{"formula": "fluorinated bixbyite-type In2O3(111) with 3.4 F atoms/nm² in bridge sites", "case": "F atom (bonded to 3 In of the surface) of reacted MoF6 (split into F5MoO (with O from the slab, on In) and F (on In)), at a coverage of 0.56/nm²", "xc": "r2SCAN ΔSCF on r2SCAN+rVV10 geometries", "remark": "its lab check passed, but had no case like this; other products may be lower", "F 1s core-level binding energy (CLBE, from the surface's pre-adsorption vacuum level, aligned to one measured peak) [eV]": 690.24}
{"formula": "the aqueous cleavage of the Si-C bond of SiF3-CH=CH2 (a cluster model of a low-k film, as made or after a plasma) by OH⁻", "case": "3 further explicit waters, etchant at 1 mol/L, an alternative to the lowest path found, associative path", "xc": "PBE0-D3(BJ)/SMD//B3LYP-D4", "remark": "this method missed its lab check; rough, as a constrained structure stands in for a saddle", "activation free energy at 25 °C (largest rise from the reactants or any earlier minimum) [kJ/mol]": 124.9}
{"formula": "bare Au(111)", "case": "ordered monolayer of the phosphonic acid C12H24F3O3P (R-PO(OH)2 → RPO3H* + ½ H2, R = 12,12,12-trifluorododecyl), 3.92 molecules per nm², 2 per cell", "xc": "rev-vdW-DF2", "remark": "this kind of calculation missed its lab check; without the herringbone reconstruction", "height of the monolayer's topmost atom above that of the uncoated surface, excluding hydrogen atoms [angstrom]": 15.3}
{"formula": "outward N diffusion at NiSi2(111) (Si-terminated)", "case": "weakest-bound N_ads of 3 per cell (5.9 atoms nm⁻²), starting 2.58–5.16 Å below the surface and ending in the first 2.58 Å below it, both at minimum-energy sites, coadsorbates staying on the surface", "xc": "rev-vdW-DF2", "remark": "not checked against measurements; the layer reconstructs the surface, and other reconstructions may be lower; a whole plane shifted sideways, so it may depend on the slab's size; not the effective barrier, as the route passes a lower minimum that would trap the atom", "transition-state energy relative to the initial state, excluding zero-point energy [eV]": 0.50}
{"formula": "OH on GaN(0001) carrying Cl at a 3:4 ratio to the top Ga atoms", "case": "adsorbed as the whole molecule, 0.95 per square nanometre", "xc": "rev-vdW-DF2//r2SCAN+rVV10", "remark": "not checked against measurements; the slab has an unscreened polarization field; at best metastable, as a reacted form is lower in r2SCAN+rVV10", "binding energy to the surface (negative if bound) [eV]": -1.72}
{"formula": "the reaction CuCl* → Cu* + Cl* on Al/Cu-terminated θ-CuAl2(101)", "xc": "harmonic transition-state theory on RPBE//rev-vdW-DF2", "remark": "it probably has a faster way to split", "log10 k_f(200 °C) in s⁻¹": 11.7, "log10 k_f(300 °C) in s⁻¹": 11.8, "log10 k_f(400 °C) in s⁻¹": 11.9, "log10 of the reverse reaction rate per site in s⁻¹ at unit coverages and 300 °C": 10.2, "base-10 logarithm of the reactive sticking coefficient at 300 °C": 0.0}
{"formula": "Si–O bond cleavage in the silicon oxynitride cluster model Si(OH)3-OSi(NH2)3 by F⁻ in aqueous solution", "case": "with 3 extra explicit water molecules and 1 M etchant, via an associative route", "xc": "LC-ωPBE-D3(BJ)/SMD//B3LYP-D4", "remark": "this method missed its lab check; the change with temperature is unreliable", "log10 of the Eyring rate constant per bond (s⁻¹) at 80 °C and 1 M etchant": 1.0}
{"formula": "S-doped AlP (F-43m, 6.25% of P sites substituted, 1.5×10²¹ cm⁻³)", "case": "neutral dopants on a regular lattice, r2SCAN cell of the dopant-free crystal, SOC off", "xc": "HSE06 on r2SCAN geometries", "remark": "not checked against measurements", "Fermi level position above the CBM [eV]": 0.530}
{"formula": "Ti monomer on bare InP(110)", "xc": "PBEsol", "remark": "the same calculation in r2SCAN+rVV10 missed its lab check on metal adatoms; the adatom is only metastable, as it can enter the surface; the adatom is metastable, as it's lower once it enters or rearranges the surface; it lies within the top layers, so is no ordinary adatom", "adsorption energy referenced to the isolated gas-phase atom (negative if bound) [eV]": -4.909}
{"formula": "NbAl3", "sg": "I4/mmm", "case": "D022 structure, under a constant hydrostatic tension of 2 GPa, in tension along [001], other stresses relaxed, stress and strain counted from the hydrostatic state", "xc": "r2SCAN", "remark": "not checked against measurements; approximate; only a few wavevectors were tested", "Cauchy stress at the first lattice instability (soft-phonon type) [GPa]": 27.5, "engineering strain at which the crystal first becomes unstable in tension [%]": 15.8}
{"formula": "amorphous In-Zn oxide (In:Zn = 1:2)", "case": "Zn atom (bonded to 4 O at 1.95 to 1.99 Å) (the lower in coupling of 2 such), defect-free, quenched sample 7", "xc": "HSE06 on r2SCAN geometries", "remark": "such values missed their lab check; a learned potential made the glass", "⁶⁷Zn NMR quadrupolar coupling parameter C_Q [MHz]": -10.6}
{"formula": "substitutional potassium on an tungsten site in a-W2C", "case": "arithmetic mean over sites", "xc": "r2SCAN", "remark": "not checked against measurements; a learned potential made the glass; some hops differ from the host atom's; only 1 site gave a value; sites were chosen for an easy hop of the host's atom", "energy gained on bringing a W vacancy from far away to a neighbouring site [eV]": 0.98}
{"formula": "Al,Cl-codoped polar orthorhombic Hf0.5Zr0.5O2 (Pca2₁) with Al on 6.25% of cation sites and Cl on 3.12% of anion sites", "case": "zero stress, single Hf15Zr15Al2O62Cl2 SQS, single domain, axis 1 ∥ long axis, axis 3 ∥ P (fluorite reference)", "xc": "r2SCAN", "remark": "not checked against measurements", "e33 [C/m²]": -1.87, "e31 [C/m²]": -3.08, "e32 [C/m²]": -2.14, "e15 [C/m²]": -0.56, "e24 [C/m²]": 0.41}
{"formula": "wurtzite GaN with Mg on 4.17% of the cation sites and Ta on 2.08% of the cation sites", "case": "stress-free, one quasi-random Ga45Mg2TaN48 cell, uniform polarization reversal through the layered hexagonal structure", "xc": "LDA", "remark": "not checked against measurements", "energy barrier for polarization reversal [meV per formula unit]": 427.0, "energy of the switched state relative to the initial state, with the dopant sites unchanged [meV per formula unit]": 0.5, "P_s along c (ΔP/2) [μC/cm2]": 134.8}
{"formula": "wurtzite-type GaN with zinc substituted on 16.7% and germanium on 16.7% of the cation sites", "case": "zero stress, single Ga32Zn8Ge8N48 SQS, homogeneous polarization switching via the nonpolar h-BN-like phase", "xc": "LDA", "remark": "not checked against measurements", "energy barrier for polarization reversal [meV per formula unit]": 450.3, "energy of the switched state relative to the initial state, with the dopant sites unchanged [meV per formula unit]": 0.4, "P_s along c (ΔP/2) [μC/cm2]": 137.0}
{"formula": "clean Pd(111)", "case": "Cl atom (bonded to Hf) of intact adsorbed HfCl4, at a coverage of 0.95/nm²", "xc": "PBEsol ΔSCF on r2SCAN+rVV10 geometries", "remark": "not checked against measurements; a charge-transfer final state, so the main line may lie higher", "BE(Cl 2p3/2) + Φ(adsorbate-free surface) − BE(Cl 2p3/2, Cl bonded to Hf in HfCl4 gas) [eV]": -2.92}
{"formula": "an extra Nb atom in hydrogenated amorphous silicon nitride (SiN:H) with 20% H", "case": "charge +3, Fermi level at mid-gap, mean over cells' lowest sites", "xc": "HSE06 on r2SCAN geometries", "remark": "not checked against measurements; the glass is a bond-switching model; the guest binds to a flaw of the glass in some cells", "solution energy (atomic Nb reference) [eV]": -2.66}
{"formula": "Ag", "sg": "Fm-3m, cubic", "case": "Zr on Ag's site at the 1/2⟨110⟩ edge dislocation, 1/2⟨110⟩(111) slip system, dislocation line along ⟨112⟩, one defect every 9.9 Å along the dislocation", "xc": "r2SCAN on PBEsol geometries", "remark": "this method missed its lab check", "defect–dislocation interaction energy, with attraction counted as positive [eV]": 0.10}
{"formula": "reaction Si2H6* → SiH3SiH2* + H* on Ni/Si-terminated NiSi(111) precovered with 1.9 (Cp) per nm²", "case": "surface cell area 1.54 nm²", "xc": "optB88-vdW//rev-vdW-DF2", "remark": "the same calculation in rev-vdW-DF2 missed its lab check on clean surfaces' barriers; getting through the layer probably has a higher barrier", "energy barrier for the surface reaction from the adsorbed initial state [eV]": 0.22, "reverse barrier referenced to the products adsorbed separately [eV]": 1.58, "E_TS − E(gas-phase reactant) [eV]": -0.36}
{"formula": "freestanding (101)-oriented tetragonal HfO2 (P42/nmc) thin film with a thickness of 6 cation layers", "case": "indexed on a 3.6 × 3.6 × 5.2 Å cell, with 2 H2O taken up on each face, doped with 2 Al for Hf and 1 O vacancy per 45 Å² cell, dopants in the second cation layer at the face with the lower vacuum level before doping", "xc": "PBEsol on r2SCAN+rVV10 geometries", "remark": "the same calculation in r2SCAN+rVV10 missed its lab check; includes the doped film's leaving its phase", "segregation energy relative to the film center (negative = favorable) [eV per Al]": -0.062}
{"formula": "otherwise clean AlAs(110)", "case": "reaction CH3* + H* → CH4(g) (recombinative desorption) at two top atoms that face each other across a trough (Al-CH3 and As-H), 1.36 nm² cell", "xc": "HSE06-D3(BJ)//r2SCAN+rVV10", "remark": "its k-points omit Γ, so the gap may be too wide", "calculated thin-slab E_g including surface states prior to reaction [eV]": 2.11, "highest occupied level of the slab relative to the vacuum level before the reaction [eV]": -5.81, "slab LUMO energy relative to vacuum before the reaction step [eV]": -3.70, "calculated energy gap of the thin slab including surface states at the reaction's saddle point [eV]": 2.17, "calculated final-state band gap E_g of the thin slab (with surface states, without any gas-phase product) [eV]": 2.20, "ε_HOMO of the product slab relative to the vacuum level after removal of any volatile product [eV]": -6.00}
{"formula": "reaction Ti(CH3CH(CH3)O)* → Ti(CH3CH(CH2)O)* + H* on Si/Ti-terminated C54-TiSi2(131) (axes a < b < c)", "xc": "harmonic transition-state theory on rev-vdW-DF2", "remark": "this method missed its lab check on barriers; the barrier may be too low, as DFT didn't follow the whole path", "log10 k_f(200 °C) in s⁻¹": 7.6, "log10 k_f(300 °C) in s⁻¹": 8.4, "log10 k_f(400 °C) in s⁻¹": 9.0, "log10 of the reverse reaction rate per site in s⁻¹ at unit coverages and 300 °C": 10.6}
{"formula": "diamond (C)", "case": "H–S complex (H_i–S_C), spin-polarized, total moment 0 μB at charge state +1 and 1 μB at charge state 0", "xc": "HISS", "remark": "this method missed its lab check", "(+1/0) level relative to the valence band maximum [eV]": 4.53, "(+1/0) level's depth below the conduction band minimum [eV]": 1.49}
{"formula": "InGaZnO4", "case": "recoiling O atom, layered, Ga/Zn-ordered structure, axes b < a < c, bonded to 3 In and 1 Zn, 182-atom cell at 0 K, kicked along [-0.74 1 -0.52], 51° from pointing at a bonded neighbour, on a line that passes 0.7 Å from the Ga atom 3.8 Å ahead, one trajectory after a recoil of 17.2 eV", "xc": "r2SCAN molecular dynamics", "remark": "may be off, as a trajectory didn't conserve energy well", "PKA displacement at t = 312.18 fs [angstrom]": 2.30, "PKA displacement at t = 469.68 fs [angstrom]": 2.45}
{"formula": "low-cristobalite SiO2(101) carrying 4.9 single (Q³) SiOH groups per 100 Å²", "case": "reaction Mg-O-H* + ZrCl4 → Mg-O-ZrCl3* + HCl (next cycle's ligand exchange; following O-H* + MgCp2 → O-Mg(C5H5)* + CpH and then O-Mg(C5H5)* + H2O → O-Mg(OH)* + CpH; the grafted Mg is bonded to two O and one OH of the surface), 1.63 nm² supercell", "xc": "HSE06-D3(BJ)//r2SCAN+rVV10", "remark": "r2SCAN+rVV10 missed its lab check on barriers; no saddle was found; other bonds change too; the reference surface relaxed to a lower form; the starting fragment isn't quite the equation's; the surface rearranged as it relaxed", "energy barrier relative to the adsorbed reactants [eV]": 1.97}
{"formula": "V_O near the a-ZrO2/a-SiO2 interface", "case": "1.2 Å deep in a-ZrO2, measured from interface 1", "xc": "r2SCAN", "remark": "one site in one model; shallow levels aren't counted; the defect moves or rebonds away from this site; a lower structure may be missing", "stable charge state at the a-ZrO2 VBM [e]": 2, "stable charge state at the CBM of amorphous ZrO2 [e]": 0.00}
{"formula": "amorphous In-Ga-Zn oxide (In:Ga:Zn = 3:1:2)", "case": "O atom (neighbours Zn at 1.93 Å (which has 4 O), Zn at 2.11 Å (4 O), In at 2.18 Å (5 O), In at 2.33 Å (5 O); 2.49 Å from the defect) at an O vacancy (charge +2; the missing O was bonded to 1 In and 3 Zn; nearest metals Zn at 2.2 Å, In at 2.3 Å, Zn at 2.5 Å, Zn at 2.5 Å and Zn at 3.4 Å)", "xc": "r2SCAN with half a core hole", "remark": "such values missed their lab check; a learned potential made the glass", "O K-edge NEXAFS onset shift referenced to the same atom without the defect [eV]": 0.21, "O K-edge XAS centroid shift vs. the same atom in the defect-free structure [eV]": 0.04}
{"formula": "CaF2", "sg": "Fm-3m, cubic", "case": "La–La complex (La_Ca–La_Ca), minimum-energy configuration at every charge state", "xc": "HSE06", "remark": "the pair may not be bound; not checked against measurements", "defect relaxation volume in charge state +2 at E_F = E_VBM [Å3]": 23.4, "relaxation volume in charge state +2 with the Fermi level at the conduction band minimum [Å3]": 47.7, "minimum dE_f/dε over defect orientations for biaxial tensile strain in the (001) plane, q = +2, E_F at the VBM [meV/%]": -183, "maximum dE_f/dε over defect orientations for biaxial tensile strain in the (001) plane, q = +2, E_F at the VBM [meV/%]": -178, "lowest slope of formation energy vs. tensile strain among defect orientations, uniaxial stress along [110], charge +2, Fermi level at the valence band maximum [meV/%]": -49, "maximum strain derivative of the defect formation energy over orientations, uniaxial tension along [110], charge state +2, Fermi level at the VBM [meV/%]": -46}
{"formula": "In_As in the vicinity of the HfO2/InAs(001) (In-terminated) interface", "case": "8.2 Å from interface 1 toward the InAs bulk, top cation-terminated (001) InAs/HfO2 boundary, bonds to 4 In", "xc": "TASK", "remark": "one site in one model; one charge is only metastable; includes a wider rearrangement of the stack; its depth differs with its charge; the same calculation in HSE06 missed its lab check", "(+4/+3) charge transition level above the VBM of InAs [eV]": -0.21}
{"formula": "adsorbed Ta monomer on compressively strained Cu(111) (3%, biaxial)", "xc": "r2SCAN+rVV10", "remark": "this method missed its lab check on metal adatoms", "adsorption energy referenced to the isolated gas-phase atom (negative if bound) [eV]": -4.020}
{"formula": "interfacial Si dangling bond with two Si and one Ge neighbours at SiO2 on Si0.75Ge0.25(110) coherently strained to Si", "case": "0.8 Å into the Si0.75Ge0.25 from interface 2, total charge 0, reaction: Si• + H2O → Si-OH + H", "xc": "r2SCAN+rVV10", "remark": "one path at one site in one model; the bonds that change differ from those named; the released atom ends up bonded, not free; not checked against measurements", "reverse energy barrier [eV]": 0.44}
{"formula": "Ir", "sg": "Fm-3m, cubic", "case": "randomly placed Pd atoms on Ir sites, c = 2.9/100 per lattice site, no phonons, direction-averaged", "xc": "r2SCAN + Kubo-Greenwood on PBEsol geometries", "remark": "spin-orbit coupling, which is left out, would probably raise it", "residual electrical resistivity [μΩ-cm]": 4.1, "specific residual resistivity of the defects ρ_0/c [μΩ cm per % of sites]": 1.4}